5-atom Ag cluster on TiN(111) capped by 1 ML NH occupying the N sites of the following layer, lowest-energy structure lying parallel to the surface
functional: r2SCAN+rVV10
remark: an idealized termination
closest Ag···Ag contact within the cluster: 2.64 Å
shortest distance to a surface H atom: 2.56 Å
qB(cluster): -0.26 e
cluster net spin magnetic moment from Hirshfeld analysis: 0.0 Bohr magnetons
cluster–substrate binding energy excluding the relaxation of the detached cluster (positive = bound): 1.75 eV